Sc3RuAl3Sn2 (space group P-62m), (10-10) surface, 12.0 Å film by r2SCAN+rVV10 => density of states within about 0.2 eV of the Fermi level 0.418 states/eV per atom
YAu2In, (110)-oriented slab, thickness ~7 Å, Hg replacing the outermost Au atoms by v2-sregTM (remark: doubtful) => density of states within about 0.2 eV of the Fermi level 0.723 states/eV per atom